Computed values

ordered KCl0.5Br0.5 (P4/mmm), pressurized to 4.5 GPa by RPBE -> electron band mass 0.43 m0
gamma-silicon nitride (Fd-3m), (001)-plane biaxial strain: -0.75% by r2SCAN+D3(BJ) -> electron band mass 0.38 m0 [lab value: Si3N4 (amorphous): electron mass 0.5 m_e (film, approximate value)]
YAlTaNbO8 (P2), +1% strain applied along the [010] axis by DFT (PBE) (remark: doubtful) -> electron band mass 3.40 m0
ordered Ba0.75Sr0.25Te (Pm-3m), -2% strain applied along the [110] axis by DFT (PBEsol) -> electron band mass 0.35 m0